WRuNi2 (space group Cmmm); PBEsol; mean density of states in a window of roughly ±0.4 eV centred on EF 0.753 states/eV per atom
LaRuCoB2 (space group I-4m2); r2SCAN; mean density of states in a window of roughly ±0.4 eV centred on EF 0.423 states/eV per atom
Ti2CoAl3 (space group P4/mmm); BLYP; mean density of states in a window of roughly ±0.4 eV centred on EF 0.806 states/eV per atom
Ti2CoAl8 (space group P4/mmm); HSE06; mean density of states in a window of roughly ±0.4 eV centred on EF 0.345 states/eV per atom
Nb3CuAu2Zn6 (space group Cmmm); r2SCAN+SOC; mean density of states in a window of roughly ±0.4 eV centred on EF 0.380 states/eV per atom; formation energy referenced to the P4/mmm phases of NbCuZn2 and NbAuZn2 -6.713 meV/atom
ZrScAg8 (space group P4/m); HSE06; mean density of states in a window of roughly ±0.4 eV centred on EF 0.222 states/eV per atom; Γ-point frequency of the computational cell's topmost phonon branch 208.1 1/cm; formation energy referenced to the I4/m phases of ZrAg4 and ScAg4 -10.17 meV/atom
ordered SnS0.5Te1.5 (space group P-3m1); LDA; mean density of states in a window of roughly ±0.4 eV centred on EF 0.561 states/eV per atom
Sn2PbSi (space group I-42d); PBEsol; mean density of states in a window of roughly ±0.4 eV centred on EF 0.125 states/eV per atom
ordered W0.5Mo0.5Si1.75Ge0.25 (space group I4mm), at a pressure of 4.5 GPa; optB88-vdW; mean density of states in a window of roughly ±0.4 eV centred on EF 0.145 states/eV per atom
Cr2MoRh9 (space group P-3m1); WC; mean density of states in a window of roughly ±0.4 eV centred on EF 0.973 states/eV per atom; spin polarization near the Fermi level 30.66 %; largest atomic spin magnetic moment 2.193 μ_B
Y2B3C (space group Imm2); r2SCAN+SOC; mean density of states in a window of roughly ±0.4 eV centred on EF 0.217 states/eV per atom
TiCo2Al3 (space group P4/mmm); r2SCAN; mean density of states in a window of roughly ±0.4 eV centred on EF 0.542 states/eV per atom; Γ-point frequency of the computational cell's topmost phonon branch 407.2 1/cm
LuCo2Ge2 (space group Fmmm); r2SCAN; mean density of states in a window of roughly ±0.4 eV centred on EF 0.550 states/eV per atom
Mg2Pd3Sn (space group C2/m); r2SCAN; mean density of states in a window of roughly ±0.4 eV centred on EF 0.340 states/eV per atom
La3ZnIn2 (space group P4/mmm); r2SCAN; mean density of states in a window of roughly ±0.4 eV centred on EF 0.764 states/eV per atom
Al6N4PAs (space group P3m1); HSE06; mean density of states in a window of roughly ±0.4 eV centred on EF 0.048 states/eV per atom
HfNb2C2 (space group C2/m); optB88-vdW; mean density of states in a window of roughly ±0.4 eV centred on EF 0.354 states/eV per atom
Sr4Rh4PbSi3 (space group I4mm); OFR2; mean density of states in a window of roughly ±0.4 eV centred on EF 0.540 states/eV per atom
Sc3HfTa2P6 (space group C2/m); r2SCAN; mean density of states in a window of roughly ±0.4 eV centred on EF 0.359 states/eV per atom
Sc2Co (space group I4/mcm); HSE06; mean density of states in a window of roughly ±0.4 eV centred on EF 0.813 states/eV per atom
ZrSc2Pt3Pd3In3 (space group Imm2), -2% biaxial strain in the (100) plane; HISS; mean density of states in a window of roughly ±0.4 eV centred on EF 0.376 states/eV per atom; E(ε) − E(0) 11.41 meV/atom; mean in-plane normal stress in the tension-positive convention -5.495 GPa
AuGeSb (space group P213); HISS (remark: doubtful); mean density of states in a window of roughly ±0.4 eV centred on EF 0.247 states/eV per atom
Hf2TaTi3N6 (space group R32); PBEsol; mean density of states in a window of roughly ±0.4 eV centred on EF 0.353 states/eV per atom; Voigt–Reuss–Hill shear modulus 159.2 GPa; E_Hill 404.5 GPa; elastic constant C11 561.8 GPa; elastic constant C12 163.7 GPa; elastic constant C13 145.4 GPa
BaPtAu4 (space group Cmmm); HSE12s; mean density of states in a window of roughly ±0.4 eV centred on EF 0.261 states/eV per atom; Γ-point frequency of the computational cell's topmost phonon branch 166.1 1/cm; formation energy referenced to the P6/mmm phases of BaPt5 and BaAu5 -46.42 meV/atom
Ge13C (space group I-4m2), -2% biaxial strain in the (001) plane; PBEsol; mean density of states in a window of roughly ±0.4 eV centred on EF 0.104 states/eV per atom; E(ε) − E(0) 7.382 meV/atom; mean in-plane normal stress in the tension-positive convention -2.909 GPa
In2TeN (space group P4/mmm); r2SCAN; mean density of states in a window of roughly ±0.4 eV centred on EF 0.268 states/eV per atom
Co4HfV3 (space group Im-3m); HSE06; mean density of states in a window of roughly ±0.4 eV centred on EF 0.308 states/eV per atom; spin polarization near the Fermi level 29.66 %; Voigt–Reuss–Hill shear modulus 99.28 GPa; E_Hill 246.6 GPa; Γ-point frequency of the computational cell's topmost phonon branch 269.8 1/cm; largest atomic spin magnetic moment 1.695 μ_B
Ca2CuO3 (space group Immm); r2SCAN; mean density of states in a window of roughly ±0.4 eV centred on EF 0.134 states/eV per atom
LuScIn4S8 (space group C2/m), -2% biaxial strain in the (010) plane; PBEsol; mean density of states in a window of roughly ±0.4 eV centred on EF 0.379 states/eV per atom; E(ε) − E(0) 4.124 meV/atom; mean in-plane normal stress in the tension-positive convention -1.335 GPa
Ta2WN3 (space group P-62c); OFR2; mean density of states in a window of roughly ±0.4 eV centred on EF 0.376 states/eV per atom
CuAl (space group Pm-3m); HSE06; mean density of states in a window of roughly ±0.4 eV centred on EF 0.282 states/eV per atom; Γ-point frequency of the computational cell's topmost phonon branch 308.4 1/cm
ordered WNbGe0.5Si3.5 (space group P4mm); BEEF-vdW; mean density of states in a window of roughly ±0.4 eV centred on EF 0.257 states/eV per atom